## Pt(CH3)2(cod) adsorbed on Si-terminated PtSi(011) (axes b < a < c), cod: 1,5-cyclooctadiene
rev-vdW-DF2 results
shortest bond from adsorbate Pt to surface Si: 2.27 Å
shortest bond from adsorbate C to surface Si: 1.91 Å
longest Pt-C bond length within the adsorbate: 2.34 Å
longest C-C bond length within the adsorbate: 1.55 Å